Calculated properties

[ωB97M-V//r2SCAN+rVV10] SiCl4 adsorption on NH2- and H-covered Si(100)-2×1, one NH2 and one H per dimer, all NH2 on the same side of the row, not dissociated, surface concentration 0.85E14 cm-2 (remark: not checked against measurements): E_ads (negative for stable adsorption) = -0.54 eV